| Formula | Case | Functional | Remark | Result |
|---|---|---|---|---|
| adlayer of dmpd on Ru(0001) | 1.59 nm² cell, dmpd: 2,4-dimethylpentadienyl | r2SCAN+rVV10//rev-vdW-DF2 | not checked against measurements; lies above a mixture of thinner and denser layers in rev-vdW-DF2 | mean formation energy per adsorbate (3.1 per nm², against CH4(g) and H2(g)) 5.90 eV |
| I/C54-TiSi₂(131) (atomic adlayer, Si/Ti-terminated surface, a < b < c) | surface cell area 1.11 nm² | r2SCAN+rVV10//rev-vdW-DF2 | not checked against measurements | mean formation energy per adsorbate (6.3 per nm², against I2(g)) -1.80 eV; mean formation energy per adsorbate (7.2 per nm², against I2(g)) -1.60 eV; mean formation energy per adsorbate (8.1 per nm², against I2(g)) -1.43 eV |
| an adlayer of MoCp on Si-terminated Mo3Si(110) | 1.35 nm² cell | optB88-vdW//rev-vdW-DF2 | not checked against measurements | mean formation energy per adsorbate (0.7 per nm², against Mo(s), CH4(g) and H2(g)) 4.24 eV; mean formation energy per adsorbate (1.5 per nm², against Mo(s), CH4(g) and H2(g)) 4.28 eV; mean formation energy per adsorbate (2.2 per nm², against Mo(s), CH4(g) and H2(g)) 4.32 eV; mean formation energy per adsorbate (3.0 per nm², against Mo(s), CH4(g) and H2(g)) 4.71 eV; mean formation energy per adsorbate (4.4 per nm², against Mo(s), CH4(g) and H2(g)) 5.19 eV |
| layer of surface-bound CHC on a (110) slab of tetragonal MoSi₂ terminated by both Mo and Si atoms | surface cell area 1.25 nm² | RPBE//rev-vdW-DF2 | not checked against measurements; the surface itself rearranges | mean formation energy per adsorbate (5.6 per nm², against CH4(g) and H2(g)) 3.89 eV; mean formation energy per adsorbate (6.4 per nm², against CH4(g) and H2(g)) 4.08 eV; mean formation energy per adsorbate (8.8 per nm², against CH4(g) and H2(g)) 4.41 eV |
| PtSi(011) (Si termination, axes b < a < c) with an OH adlayer | surface cell area 1.58 nm² | RPBE//rev-vdW-DF2 | not checked against measurements; the surface itself rearranges; lies above a mixture of thinner and denser layers in rev-vdW-DF2 | mean formation energy per adsorbate (7.6 per nm², against H2O(g) and H2(g)) -0.81 eV; mean formation energy per adsorbate (10.1 per nm², against H2O(g) and H2(g)) -0.60 eV |
| adlayer of atomic N on N-terminated ε-TaN(10-11) | surface cell area 1.12 nm² | RPBE//rev-vdW-DF2 | not checked against measurements; the surface itself rearranges | mean formation energy per adsorbate (7.1 per nm², against N2(g)) -0.10 eV; mean formation energy per adsorbate (10.7 per nm², against N2(g)) 0.58 eV |
| SiH overlayer on Ir(211) | surface cell area 1.09 nm² | optB88-vdW//rev-vdW-DF2 | - | mean formation energy per adsorbate (0.9 per nm², against SiH4(g) and H2(g)) -2.65 eV; mean formation energy per adsorbate (3.7 per nm², against SiH4(g) and H2(g)) -2.46 eV; mean formation energy per adsorbate (5.5 per nm², against SiH4(g) and H2(g)) -2.23 eV; mean formation energy per adsorbate (7.3 per nm², against SiH4(g) and H2(g)) -2.06 eV; mean formation energy per adsorbate (9.1 per nm², against SiH4(g) and H2(g)) -1.89 eV; mean formation energy per adsorbate (11.0 per nm², against SiH4(g) and H2(g)) -1.70 eV |
| acac adlayer on Al/Co-terminated CoAl(110) | 0.91 nm² cell, acac: acetylacetonate | RPBE//rev-vdW-DF2 | not checked against measurements; a forced packing, past saturation | mean formation energy per adsorbate (4.4 per nm², against CH4(g), H2O(g) and H2(g)) 7.27 eV |
| NH-covered Al-terminated θ-CuAl₂(001) | surface cell area 1.46 nm² | RPBE//rev-vdW-DF2 | not checked against measurements; the surface itself rearranges; lies above a mixture of thinner and denser layers in rev-vdW-DF2 | mean formation energy per adsorbate (6.8 per nm², against NH3(g) and H2(g)) -0.87 eV |
| an adlayer of Me-amd on Co/Si-terminated CoSi(100) | 1.17 nm² cell, Me-amd: N,N'-dimethylacetamidinate | optB88-vdW//rev-vdW-DF2 | not checked against measurements | mean formation energy per adsorbate (0.9 per nm², against CH4(g), NH3(g) and H2(g)) 2.27 eV; mean formation energy per adsorbate (1.7 per nm², against CH4(g), NH3(g) and H2(g)) 2.27 eV; mean formation energy per adsorbate (2.6 per nm², against CH4(g), NH3(g) and H2(g)) 2.27 eV; mean formation energy per adsorbate (3.4 per nm², against CH4(g), NH3(g) and H2(g)) 2.62 eV |
| NiAl(100)-Al surface carrying an atomic I adlayer | surface cell area 1.0 nm² | optB88-vdW//rev-vdW-DF2 | not checked against measurements | mean formation energy per adsorbate (7.0 per nm², against I2(g)) -2.05 eV; mean formation energy per adsorbate (8.0 per nm², against I2(g)) -1.78 eV; mean formation energy per adsorbate (9.0 per nm², against I2(g)) -1.54 eV |
| atomic O adlayer on Al/Ir-terminated IrAl(110) | surface cell area 1.02 nm² | RPBE//rev-vdW-DF2 | not checked against measurements | mean formation energy per adsorbate (1.0 per nm², against O2(g)) -2.28 eV; mean formation energy per adsorbate (3.9 per nm², against O2(g)) -2.50 eV; mean formation energy per adsorbate (5.9 per nm², against O2(g)) -2.49 eV; mean formation energy per adsorbate (7.8 per nm², against O2(g)) -2.49 eV |
| HCOO overlayer on Mo(111) | surface cell area 1.2 nm² | RPBE//rev-vdW-DF2 | - | mean formation energy per adsorbate (0.8 per nm², against H2O(g), CH4(g) and H2(g)) 0.62 eV; mean formation energy per adsorbate (2.5 per nm², against H2O(g), CH4(g) and H2(g)) 0.58 eV; mean formation energy per adsorbate (5.0 per nm², against H2O(g), CH4(g) and H2(g)) 0.64 eV; mean formation energy per adsorbate (5.8 per nm², against H2O(g), CH4(g) and H2(g)) 0.72 eV; mean formation energy per adsorbate (7.5 per nm², against H2O(g), CH4(g) and H2(g)) 1.14 eV; mean formation energy per adsorbate (8.3 per nm², against H2O(g), CH4(g) and H2(g)) 1.49 eV |
| an adlayer of atomic C on Ni/Si-terminated NiSi(111) | 1.16 nm² cell | optB88-vdW//rev-vdW-DF2 | not checked against measurements; the surface itself rearranges; at best metastable in rev-vdW-DF2; lies above a mixture of thinner and denser layers in rev-vdW-DF2 | mean formation energy per adsorbate (12.1 per nm², against CH4(g) and H2(g)) 2.34 eV |
| Al₃Ti(110)-Al surface carrying an atomic O adlayer | surface cell area 1.4 nm² | RPBE//rev-vdW-DF2 | not checked against measurements; lies above a mixture of thinner and denser layers in rev-vdW-DF2 | mean formation energy per adsorbate (2.1 per nm², against O2(g)) -3.78 eV; mean formation energy per adsorbate (4.3 per nm², against O2(g)) -3.70 eV; mean formation energy per adsorbate (6.4 per nm², against O2(g)) -3.68 eV |
| overlayer of SiCl on Si-terminated HfSi(210) (b < c < a setting) | surface cell area 1.07 nm² | r2SCAN+rVV10//rev-vdW-DF2 | not checked against measurements; at best metastable in rev-vdW-DF2 | mean formation energy per adsorbate (1.9 per nm², against SiH4(g), HCl(g) and H2(g)) -1.45 eV; mean formation energy per adsorbate (2.8 per nm², against SiH4(g), HCl(g) and H2(g)) -1.36 eV |
| CH₃O(ads) layer on ScSi(010) (Sc/Si-term., c < a < b) | surface cell area 1.16 nm² | optB88-vdW//rev-vdW-DF2 | not checked against measurements; the surface itself rearranges; the program warned about an electronic state; may be far too high, as forms that rebuild the surface were set aside | mean formation energy per adsorbate (10.3 per nm², against CH4(g), H2O(g) and H2(g)) -0.47 eV; mean formation energy per adsorbate (12.0 per nm², against CH4(g), H2O(g) and H2(g)) -0.14 eV |
| atomic W adlayer on Si-terminated tetragonal WSi₂(112) | surface cell area 1.24 nm² | r2SCAN+rVV10//rev-vdW-DF2 | not checked against measurements; the surface itself rearranges; at best metastable in rev-vdW-DF2; lies above a mixture of thinner and denser layers in rev-vdW-DF2; may be far too high, as forms that rebuild the surface were set aside | mean formation energy per adsorbate (8.0 per nm², against W(s)) 1.13 eV; mean formation energy per adsorbate (12.9 per nm², against W(s)) 1.11 eV; mean formation energy per adsorbate (14.5 per nm², against W(s)) 1.11 eV |
| SiF adsorbed on Ru/Si-terminated CsCl-type RuSi(110) | surface cell area 0.97 nm² | RPBE//rev-vdW-DF2 | not checked against measurements | mean formation energy per adsorbate (1.0 per nm², against HF(g), SiH4(g) and H2(g)) -1.34 eV; mean formation energy per adsorbate (4.1 per nm², against HF(g), SiH4(g) and H2(g)) -1.30 eV; mean formation energy per adsorbate (8.2 per nm², against HF(g), SiH4(g) and H2(g)) -1.21 eV |
| P adatoms on the Si-terminated (011) surface of IrSi (axes b < a < c) | surface cell area 1.57 nm² | optB88-vdW//rev-vdW-DF2 | not checked against measurements; the surface itself rearranges | mean formation energy per adsorbate (16.5 per nm², against PH3(g) and H2(g)) -0.44 eV |
| Al₃Ta(110)-Al surface carrying an atomic Cl adlayer | surface cell area 1.4 nm² | RPBE//rev-vdW-DF2 | not checked against measurements; the surface itself rearranges | mean formation energy per adsorbate (7.2 per nm², against Cl2(g)) -1.93 eV; mean formation energy per adsorbate (8.6 per nm², against Cl2(g)) -1.85 eV; mean formation energy per adsorbate (10.0 per nm², against Cl2(g)) -1.73 eV |
| atomic Al adlayer on W(110) | surface cell area 1.14 nm² | RPBE//rev-vdW-DF2 | not checked against measurements; lies above a mixture of thinner and denser layers in rev-vdW-DF2 | mean formation energy per adsorbate (3.5 per nm², against Al(s)) -0.75 eV; mean formation energy per adsorbate (5.3 per nm², against Al(s)) -0.79 eV; mean formation energy per adsorbate (7.0 per nm², against Al(s)) -0.83 eV |
| atomic O adlayer on Co/Si-terminated CoSi₂(110) | surface cell area 1.21 nm² | rev-vdW-DF2 | not checked against measurements | mean formation energy per adsorbate (0.8 per nm², against O2(g)) -3.74 eV; mean formation energy per adsorbate (2.5 per nm², against O2(g)) -3.71 eV; mean formation energy per adsorbate (4.9 per nm², against O2(g)) -3.70 eV |
| adlayer of CN on the Al-terminated (100) surface of RuAl | surface cell area 1.07 nm² | rev-vdW-DF2 | not checked against measurements | mean formation energy per adsorbate (0.9 per nm², against CH4(g), NH3(g) and H2(g)) 2.04 eV; mean formation energy per adsorbate (3.7 per nm², against CH4(g), NH3(g) and H2(g)) 2.10 eV; mean formation energy per adsorbate (5.6 per nm², against CH4(g), NH3(g) and H2(g)) 2.17 eV; mean formation energy per adsorbate (7.4 per nm², against CH4(g), NH3(g) and H2(g)) 2.32 eV |
| NH(ads) on HfN(100), mixed Hf–N termination | surface cell area 1.03 nm² | RPBE//rev-vdW-DF2 | not checked against measurements; the surface itself rearranges; the program warned about an electronic state | mean formation energy per adsorbate (3.9 per nm², against NH3(g) and H2(g)) 0.04 eV |
| Si-terminated TiSi(210) (lattice parameters b < c < a) covered with atomic iodine | surface cell area 0.97 nm² | r2SCAN+rVV10//rev-vdW-DF2 | not checked against measurements | mean formation energy per adsorbate (8.2 per nm², against I2(g)) -1.22 eV |
| TaSi₂(101̄2)-Si surface carrying an atomic N adlayer | surface cell area 1.53 nm² | optB88-vdW//rev-vdW-DF2 | not checked against measurements; the surface itself rearranges; may be far too high, as forms that rebuild the surface were set aside | mean formation energy per adsorbate (16.4 per nm², against N2(g)) -0.83 eV |
| atomic P adlayer on Rh(111) | surface cell area 1.01 nm² | optB88-vdW//rev-vdW-DF2 | the surface itself rearranges; lies above a mixture of thinner and denser layers in rev-vdW-DF2 | mean formation energy per adsorbate (17.9 per nm², against PH3(g) and H2(g)) -0.76 eV |
| atomic H adlayer on Pt(111) | surface cell area 1.29 nm² | RPBE//rev-vdW-DF2 | - | mean formation energy per adsorbate (0.8 per nm², against H2(g)) -0.30 eV; mean formation energy per adsorbate (2.3 per nm², against H2(g)) -0.30 eV; mean formation energy per adsorbate (4.7 per nm², against H2(g)) -0.29 eV; mean formation energy per adsorbate (7.0 per nm², against H2(g)) -0.27 eV; mean formation energy per adsorbate (9.3 per nm², against H2(g)) -0.26 eV; mean formation energy per adsorbate (11.7 per nm², against H2(g)) -0.24 eV |
| an adlayer of atomic Nb on Si-terminated NbSi2(10-12) | 1.53 nm² cell | rev-vdW-DF2 | not checked against measurements | mean formation energy per adsorbate (0.7 per nm², against Nb(s)) 0.34 eV |
| adsorbed layer of N,N'-dimethylacetamidinate (Me-amd) ligands on cobalt (0001) | 1.33 nm² cell, Me-amd: N,N'-dimethylacetamidinate | rev-vdW-DF2 | not checked against measurements | mean formation energy per adsorbate (0.8 per nm², against CH4(g), NH3(g) and H2(g)) 3.11 eV; mean formation energy per adsorbate (1.5 per nm², against CH4(g), NH3(g) and H2(g)) 3.19 eV; mean formation energy per adsorbate (2.3 per nm², against CH4(g), NH3(g) and H2(g)) 3.25 eV; mean formation energy per adsorbate (3.0 per nm², against CH4(g), NH3(g) and H2(g)) 3.27 eV; mean formation energy per adsorbate (3.8 per nm², against CH4(g), NH3(g) and H2(g)) 3.52 eV |
| adlayer of CH₃C on the Si-terminated (111) surface of NiSi₂ | surface cell area 1.15 nm² | RPBE//rev-vdW-DF2 | not checked against measurements; the surface itself rearranges | mean formation energy per adsorbate (4.3 per nm², against CH4(g) and H2(g)) 3.06 eV; mean formation energy per adsorbate (5.2 per nm², against CH4(g) and H2(g)) 3.05 eV; mean formation energy per adsorbate (6.1 per nm², against CH4(g) and H2(g)) 3.03 eV; mean formation energy per adsorbate (6.9 per nm², against CH4(g) and H2(g)) 3.11 eV; mean formation energy per adsorbate (7.8 per nm², against CH4(g) and H2(g)) 3.22 eV; mean formation energy per adsorbate (8.7 per nm², against CH4(g) and H2(g)) 3.40 eV |